Compound, Symmetry, Case, Method, Remark, Result
Al2ZnAg9, P4/mmm, "Pd_Ag center (site 3 of 4), sublattice concentration 1/18", r2SCAN, -, mean distance from the doped site to its 12 nearest neighbours 2.846 Å; change in volume per atom -0.918 %
antiferrodistortive strontium titanate, -, "Bi_Sr center, 25% Bi substitution", r2SCAN, doubtful: the result may have an error that comes from the set-up or the analysis, mean distance from the doped site to its 12 nearest neighbours 2.787 Å
L12 Co3Ti, -, "Sc_Ti center, sublattice concentration 1/8", PBEsol, -, mean distance from the doped site to its 12 nearest neighbours 2.567 Å
CuAg3, P-6m2, "Pt_Cu center, sublattice concentration 1/9", r2SCAN, -, mean distance from the doped site to its 12 nearest neighbours 2.778 Å; change in volume per atom 0.497 %
Ca3SiO, Imma, "C_Si center, sublattice concentration 1/6", r2SCAN, doubtful: the result may have an error that comes from the set-up or the analysis, mean distance from the doped site to its 12 nearest neighbours 3.255 Å
AlAg5, Pmmn, "Zn_Al center, sublattice concentration 1/4", r2SCAN, -, mean distance from the doped site to its 12 nearest neighbours 2.868 Å; change in volume per atom -0.194 %
SnAu5, R32, "Cu_Au center (next to 10 Au and 2 Sn), sublattice concentration 1/20", r2SCAN, -, mean distance from the doped site to its 12 nearest neighbours 2.896 Å; change in volume per atom -1.206 %
CuSc4C2Sb, P-6m2, "Sn_Sb center, sublattice concentration 1/4", r2SCAN, "doubtful: the cells may differ in a second way, such as a distortion that only some of them made, so their differences needn't come from the stated change", mean distance from the doped site to its 12 nearest neighbours 3.245 Å
SnTi3, Pm-3m, "Bi_Ti center, sublattice concentration 1/24", r2SCAN, -, mean distance from the doped site to its 12 nearest neighbours 3.005 Å; change in volume per atom 1.433 %
α′-Ag3In, Pm-3m, "Ge substituting for Ag, 1 in 24", r2SCAN, -, mean distance from the doped site to its 12 nearest neighbours 2.976 Å; change in volume per atom 0.560 %
GaZn2Ag9, P4/mmm, "Cd_Zn center, sublattice concentration 1/4", r2SCAN, -, mean distance from the doped site to its 12 nearest neighbours 2.907 Å; change in volume per atom 1.522 %
L12 Ni3Ge, -, "Sb_Ni center, 8.33% Sb substitution", r2SCAN, -, mean distance from the doped site to its 12 nearest neighbours 2.629 Å; change in volume per atom 7.289 %
Y2MgN, P63/mmc, "Ni_Mg center, sublattice concentration 1/8", r2SCAN, doubtful: the result may have an error that comes from the set-up or the analysis, mean distance from the doped site to its 12 nearest neighbours 3.428 Å
γ′-Ni3Al, Pm-3m, "Pb substituting for Ni, 16.7% Pb", r2SCAN, -, mean distance from the doped site to its 12 nearest neighbours 2.662 Å; change in volume per atom 16.00 %
PuGe3, P4/mmm, "W_Pu center, sublattice concentration 1/8", PBEsol, doubtful: the result may have an error that comes from the set-up or the analysis, mean distance from the doped site to its 12 nearest neighbours 2.943 Å